Computed values

SeOI₂ in No. 59 was studied in rev-vdW-DF2, where its isotropic shear modulus μ (Hill approximation) equals 9.84 GPa, its E_Hill equals 24.52 GPa and its Hill-averaged Poisson ratio equals 0.246.